## Al3PO7 (R3m, No. 160), neutral missing O atom (3-fold site), 33-atom cell, chemical potentials of the pure elements
rSCAN results
remark: doubtful: it includes the strain energy of another functional's geometry
defect formation enthalpy ΔH_f: 7.59 eV

## CoPdGe4 (R-3m, No. 166), neutral missing Pd atom, 24-atom cell, chemical potentials of the pure elements
PBEsol results
remark: doubtful: it relaxed to a cell whose proportions differ from the given one's by over 8%
defect formation enthalpy ΔH_f: 1.76 eV

## MoPt2Ag (P4/mmm), neutral Ag-on-Mo antisite, 32-atom cell, from the pure elements
r2SCAN results
defect formation enthalpy ΔH_f: 1.85 eV

## In2Se5 (I4/m), neutral In vacancy, 28-atom cell, In-rich
PBEsol+D3(BJ) results
remark: doubtful: it includes the strain energy of another functional's geometry
defect formation enthalpy ΔH_f: 4.15 eV

## ScZrBi (I4/mmm, No. 139), neutral native Bi interstitial, 30-atom cell, chemical potentials of the pure elements
HSE06 results
remark: doubtful: it includes the strain energy of another functional's geometry
defect formation enthalpy ΔH_f: 2.48 eV

## FeAlSi (I4mm, No. 107), neutral Fe-on-Si antisite defect, 27-atom cell, chemical potentials of the pure elements
TM results
remark: doubtful: it includes the strain energy of another functional's geometry
defect formation enthalpy ΔH_f: 0.40 eV

## MoAl12 (Im-3, No. 204), neutral Al-on-Mo antisite defect, Mo-rich limit, 52-atom supercell
PBEsol results
defect formation enthalpy ΔH_f: 2.21 eV

## TiNb2Ru4Al (R-3m), neutral Ti vacancy, 32-atom cell, from the pure elements
SevenNet-0 (machine-learned potential) results
defect formation enthalpy ΔH_f: 2.96 eV

## RhCo2Ni (P4mm, No. 99), neutral Rh-on-Co antisite defect (next to 8 Co and 4 Ni), 32-atom cell, chemical potentials of the pure elements
r2SCAN results
defect formation enthalpy ΔH_f: 0.00 eV

## La2Au3Ga5 (P-4m2, No. 115), neutral La-on-Ga antisite defect (site 1 of 4), 30-atom cell, chemical potentials of the pure elements
r2SCAN results
defect formation enthalpy ΔH_f: -0.17 eV

## CaAu2Zn5 (Immm, No. 71), neutral Au-on-Zn antisite defect (10-fold site), 24-atom cell, chemical potentials of the pure elements
PBEsol results
defect formation enthalpy ΔH_f: -0.25 eV

## Ca5In (P4/mmm), neutral Ca vacancy (site 2 of 3), 24-atom cell, Ca-rich
r2SCAN results
defect formation enthalpy ΔH_f: 1.53 eV

## SrNiCu2 (R3m, No. 160), neutral C in an interstitial position, 32-atom cell, chemical potentials of the pure elements
r2SCAN results
defect formation enthalpy ΔH_f: 1.57 eV

## Ta3In2Se6 (C2, No. 5), neutral Ta-on-Se antisite defect, 33-atom cell, chemical potentials of the pure elements
r2SCAN results
defect formation enthalpy ΔH_f: 4.39 eV

## NaIO3 (Pnma, No. 62), neutral missing O atom (site 2 of 2), 40-atom cell, chemical potentials of the pure elements
HSE06 results
remark: doubtful: two programs disagree under PBEsol
defect formation enthalpy ΔH_f: 1.65 eV

## Ga4Al4As7Sb (Cm, No. 8), neutral missing Al atom (site 4 of 4), 32-atom cell, chemical potentials of the pure elements
HSE06 results
remark: doubtful: it includes the strain energy of another functional's geometry
defect formation enthalpy ΔH_f: 4.38 eV

## K2Ag2TiS4 (C222, No. 21), neutral O in an interstitial position, 36-atom cell, chemical potentials of the pure elements
LDA results
remark: doubtful: it includes the strain energy of another functional's geometry
defect formation enthalpy ΔH_f: -1.29 eV

## InGaPAs (P-4m2), neutral P-on-As antisite, 32-atom cell, from the pure elements
vdW-DF-cx results
remark: doubtful: it includes the strain energy of another functional's geometry
defect formation enthalpy ΔH_f: -0.09 eV

## CaIn2TiO6 (R3, No. 146), neutral missing Ti atom, 40-atom cell, chemical potentials of the pure elements
PBEsol results
defect formation enthalpy ΔH_f: 15.71 eV

## GaAl3As4 (P3m1), neutral Al vacancy (site 5 of 6), 64-atom cell, from the pure elements
PET-OMat-S (machine-learned potential) results
defect formation enthalpy ΔH_f: 3.62 eV

## Sc4Hf3ZrN8 (R-3m, No. 166), neutral missing Sc atom (site 2 of 2), 32-atom cell, chemical potentials of the pure elements
PET-OMAD-S (machine-learned potential) results
defect formation enthalpy ΔH_f: 4.37 eV

## Zn2SeTe (R3m, No. 160), neutral Zn-on-Te antisite defect, 28-atom cell, chemical potentials of the pure elements
r2SCAN results
defect formation enthalpy ΔH_f: 3.62 eV

## CaTi4O8 (R-3m), neutral Ti vacancy (site 1 of 2), 26-atom cell, from the pure elements
SevenNet-l3i5 (machine-learned potential) results
defect formation enthalpy ΔH_f: 6.62 eV

## Sc6PtSe2 (P-62m), neutral Se interstitial, 27-atom cell, from the pure elements
r2SCAN results
defect formation enthalpy ΔH_f: -0.22 eV

## Hf3Zr3Nb2N8 (C2/m), neutral N vacancy (site 3 of 4), 48-atom cell, from the pure elements
MS1 results
remark: doubtful: it includes the strain energy of another functional's geometry
defect formation enthalpy ΔH_f: 3.29 eV

## V2Cr3 (I4/mmm), neutral V-on-Cr antisite (14-fold site), 25-atom cell, V-rich
AM05 results
remark: doubtful: it includes the strain energy of another functional's geometry
defect formation enthalpy ΔH_f: -0.12 eV

## La3Cu4P4 (Immm, No. 71), neutral missing Cu atom (4-fold site), 33-atom cell, chemical potentials of the pure elements
r2SCAN+D3(BJ)-ATM results
remark: doubtful: it includes the strain energy of another functional's geometry
defect formation enthalpy ΔH_f: 0.07 eV

## Hf4Se7Te (P3m1), neutral Hf vacancy (site 4 of 4), 36-atom cell, from the pure elements
r2SCAN+D3(BJ) results
defect formation enthalpy ΔH_f: 8.10 eV

## Y2PdGa7 (P-4m2, No. 115), neutral missing Y atom, 30-atom cell, chemical potentials of the pure elements
HSE06 results
remark: doubtful: it includes the strain energy of another functional's geometry
defect formation enthalpy ΔH_f: 3.00 eV

## Cd5ZnS6 (Pm, No. 6), neutral missing S atom (site 4 of 6), 24-atom cell, chemical potentials of the pure elements
PET-OMat-S+D3(BJ) (machine-learned potential) results
defect formation enthalpy ΔH_f: 3.02 eV

## Ba2InGa3 (Fmmm, No. 69), neutral missing In atom, 24-atom cell, chemical potentials of the pure elements
HSE06 results
remark: doubtful: it includes the strain energy of another functional's geometry
defect formation enthalpy ΔH_f: 1.57 eV

## NaAgGa2S4 (I-4), neutral S-on-Ag antisite, 32-atom cell, from the pure elements
r2SCAN results
defect formation enthalpy ΔH_f: 2.02 eV